First-principles data

- Ba6PdTi2O11 (Immm): HSE06 calculated bandgap energy 3.5 eV
- HgAsP (P41212, No. 92): HSE06 calculated bandgap energy 1.0 eV